{"compound": "a-SiO2 (4.1 OH/nm²)", "system": "Si atom (in a molecule with no bond to the surface; bonded to F and 3 C) of intact adsorbed SiMe3F, surface concentration Γ = 0.69 nm⁻²", "method": "HSE06 ΔSCF on r2SCAN+rVV10 geometries", "remark": "not checked against measurements; one small patch, and a learned potential made the glass; the surface is metastable, as it has a lower form", "core-level Si 2p3/2 binding-energy shift (relative to Si bonded to F and 3 C in gaseous SiMe3F) [eV]": -0.47}
{"compound": "ZnO(0001) (wurtzite, hydroxylated, 5.6 bridging OH/nm²)", "system": "Si atom (bonded to H and 3 Cl, and to O of the surface) of intact adsorbed SiHCl3, surface concentration Γ = 0.92 nm⁻²", "method": "PBEsol ΔSCF on r2SCAN+rVV10 geometries", "remark": "not checked against measurements; the slab has an unscreened polarization field; at best metastable, as a reacted form is lower; a bond of the surface opens", "core-level Si 2p3/2 binding-energy shift (relative to Si bonded to H and 3 Cl in gaseous SiHCl3) [eV]": -3.45}
{"compound": "bare Rh(111)", "system": "Si atom (in Cl3Si; bonded to 3 Cl, and to 2 Rh of the surface) of the adsorbed product of the step SiCl4 → SiCl3* + Cl*, coverage 1.01 per nm²", "method": "PBEsol ΔSCF on r2SCAN+rVV10 geometries", "remark": "not checked against measurements; the product may have lower forms", "core-level Si 2p3/2 binding-energy shift (relative to Si bonded to 4 Cl in gaseous SiCl4, after adding the adsorbate-free surface's work function) [eV]": -3.31}
{"compound": "MgO with a hydroxylated (111) face carrying bridging OH at an areal density of 13.1 nm⁻²", "system": "Si atom (bonded to 2 H and 2 Cl, and to O of the surface) of intact adsorbed SiH2Cl2, surface concentration Γ = 1.09 nm⁻²", "method": "PBEsol ΔSCF on r2SCAN+rVV10 geometries", "remark": "not checked against measurements; at best metastable, as a reacted form is lower; a bond of the surface opens", "core-level Si 2p3/2 binding-energy shift (relative to Si bonded to 2 H and 2 Cl in gaseous SiH2Cl2) [eV]": -3.95}
{"compound": "bare β-Ga2O3 (010) surface", "system": "Si atom (in Cl4Si2; bonded to 2 Cl and Si, and to O of the surface; Si-Cl 2.05 to 2.09 Å, Si-Si 2.36 Å, Si-surface O 1.64 Å) of reacted Si2Cl6 (split into Cl4Si2 (on O) and 2 × Cl (on Ga)), surface concentration Γ = 0.73 nm⁻²", "method": "PBEsol ΔSCF on r2SCAN+rVV10 geometries", "remark": "not checked against measurements; the surface is metastable, as it has a lower form; other products may be lower", "core-level Si 2p3/2 binding-energy shift (relative to Si bonded to 3 Cl and Si in gaseous Si2Cl6) [eV]": -1.43}
{"compound": "bare GaAs(110)", "system": "Si atom (in H2ISi; bonded to 2 H and I, and to As of the surface) of reacted SiH2I2 (split into H2ISi (on As) and I (on Ga)), coverage 0.74 per nm²", "method": "HSE06 ΔSCF on r2SCAN+rVV10 geometries", "remark": "not checked against measurements; other products may be lower", "core-level Si 2p3/2 binding-energy shift (relative to Si bonded to 2 H and 2 I in gaseous SiH2I2) [eV]": -1.86}
{"compound": "clean W(110) surface", "system": "Si atom (bonded to 4 W of the surface) of reacted SiI4 (split into Si (on W) and 4 × I (on W)), surface concentration Γ = 0.88 nm⁻²", "method": "r2SCAN ΔSCF on r2SCAN+rVV10 geometries", "remark": "not checked against measurements; other products may be lower", "core-level Si 2p3/2 binding-energy shift (relative to Si bonded to 4 I in gaseous SiI4, after adding the adsorbate-free surface's work function) [eV]": -5.88, "initial-state part of the Si 2p3/2 shift (relative to Si bonded to 4 I in gaseous SiI4, after adding the adsorbate-free surface's work function) [eV]": -3.13, "final-state (screening) part of the Si 2p3/2 shift (relative to Si bonded to 4 I in gaseous SiI4, after adding the adsorbate-free surface's work function) [eV]": -2.75}
{"compound": "AlN(10-10), with one F on each top Al and one H on each top N", "system": "Si atom (in ClH2Si; bonded to 2 H and Cl, and to F of the surface) of reacted SiH2Cl2 (split into ClFH2Si (with F from the slab, with no bond to the surface) and Cl (on Al)), coverage 1.08 per nm²", "method": "PBEsol ΔSCF on r2SCAN+rVV10 geometries", "remark": "not checked against measurements; other products may be lower", "core-level Si 2p3/2 binding-energy shift (relative to Si bonded to 2 H and 2 Cl in gaseous SiH2Cl2) [eV]": 0.09}